Simulation summary

Fr3KPt2BiSb3 (Pmn21); r²SCAN+rVV10; net magnetic moment μ 0.00 μB/atom
Sn2NbTe6 (P-1); r²SCAN+rVV10; net magnetic moment μ 0.00 μB/atom